Simulation summary

With r²SCAN+rVV10, we obtain for AuKPaTe4 (P21/m) an occupied Pa 5f band center relative to the Fermi level of -1.51 eV, a Te 5s electron count per atom (filled states) of 1.8, an occupied Te 5s band center relative to the Fermi level of -11.42 eV, a Te 5p electron count per atom (filled states) of 4.3 and an occupied Te 5p band center relative to the Fermi level of -2.91 eV.